Calculated properties

With r2SCAN meta-GGA, we obtain for orthorhombic PdSrP2 in Cmcm, No. 63 a distance between nearest phosphorus atoms of 2.42 Å, a first-neighbor distance r(Pd–P) of 2.43 Å and a first-neighbor distance r(Sr–P) of 3.15 Å.